Computed values

Ag4Zn2Ga [Cmmm, #65] by r2SCAN+SOC => calculated bandgap 0.00 eV
TiLi [P4/nmm, #129] by GGA-PBEsol => electronic DOS in a window of about ±0.2 eV centered on the Fermi energy 0.928 states/eV per atom, mean magnitude of the group velocity on the Fermi surface 2.672 10⁵ m/s, unscreened plasma energy averaged over polarisation directions 3.862 eV, in-plane Drude plasma frequency 3.850 eV, Drude plasma energy ħω_p along the c axis 3.885 eV, ρ_0λ averaged over transport directions 12.20 10⁻¹⁶ Ω m²
Zr3N2 [R-3m, #166], +2.4% uniaxial strain along [1-100] by GGA-PBEsol => atomic volume 14.4 Å^3/atom
LiAgSO4 [I-4, #82] by revM06 => calculated bandgap 6.61 eV